r²SCAN gives Sc2IrZn (Fm-3m, no. 225) a formation energy per atom of -0.78 eV/atom.
r²SCAN predicts that In4SnSe4 (Pa-3, no. 205) has a high-frequency dielectric constant of 8.93.